Simulation summary

compound	space group	theory	remark	mixing energy relative to YbCu<sub>2</sub> and GdCu<sub>2</sub> in the Fd-3m structure [meV atom⁻¹]
YbGdCu4	I-4m2	PBEsol+SOC	doubtful: the reference from which the result counts may be unsound	-7.795